Simulation summary

| formula | space group | system | theory | share of the equilibrium shape on {100} [%] |
|---|---|---|---|---|
| MoAl12 | Im-3 | - | r2SCAN+rVV10 | 10.6 |
| Ca2Ni3O8 | C2/m | face: (1 0 0) | r2SCAN+U | 14 |
| Ca3Rh4Ga4 | I-43m | - | r²SCAN | 0.0 |